First-principles data

Q: What does r2SCAN give for Ag$_{2}$CdSiS$_{4}$ (I-42m)?
A: The frequency of the highest polar LO mode is 532 cm^-1.

Task: estimate the r2SCAN result for alpha-LiGaSiO$_{4}$.
Answer: frequency of the highest polar LO mode 1054 cm^-1

Q: What does PBEsol+U give for YCu2O4 (C2/c)?
A: The frequency of the highest polar LO mode is 637 cm^-1.

Task: estimate the r2SCAN+U and HSE06 result for Na$_{3}$Mn(CO$_{3}$)(PO$_{4}$) (sodium manganese carbonophosphate) (P2$_{1}$/m).
Answer: frequency of the highest polar LO mode 1581 cm^-1

Task: estimate the r2SCAN and HSE06 result for Na$_{2}$CuP$_{4}$O$_{12}$ (C2/c).
Answer: frequency of the highest polar LO mode 1323 cm^-1

Q: What does r2SCAN give for ZnAlAsSe (R3m)?
A: The frequency of the highest polar LO mode is 393 cm^-1.

Task: estimate the r2SCAN+U and HSE06 result for Sc$_{2}$TiVO$_{6}$ (R3).
Answer: frequency of the highest polar LO mode 724 cm^-1

Task: estimate the r2SCAN and r2SCAN+rVV10 result for AlSiSe (R-3m).
Answer: frequency of the highest polar LO mode 459 cm^-1

Task: estimate the r2SCAN+rVV10 and PBEsol+U result for CuMnInTe$_{3}$ (Cm).
Answer: frequency of the highest polar LO mode 209 cm^-1

Q: What does r2SCAN give for CuScOTe (P4/nmm)?
A: The frequency of the highest polar LO mode is 566 cm^-1.

Q: What does r2SCAN+U and HSE06 give for ZnCo(PO4)(OH) (P-1)?
A: The frequency of the highest polar LO mode is 3612 cm^-1.

Q: What does r2SCAN give for Li$_{3}$VO$_{4}$ (lithium orthovanadate) (Pnma)?
A: The frequency of the highest polar LO mode is 954 cm^-1.

Task: estimate the PBEsol+U result for columbite nickel niobate.
Answer: frequency of the highest polar LO mode 868 cm^-1

Task: estimate the r2SCAN+U+rVV10 and HSE06 result for CrSbF10 (P21/c).
Answer: frequency of the highest polar LO mode 862 cm^-1

Q: What does r2SCAN and HSE06 give for Tl2PbCu(NO2)6 (Fmmm)?
A: The frequency of the highest polar LO mode is 1386 cm^-1.

Task: estimate the r2SCAN result for RbZn$_{4}$(BO$_{3}$)$_{3}$ (P2/c).
Answer: frequency of the highest polar LO mode 1450 cm^-1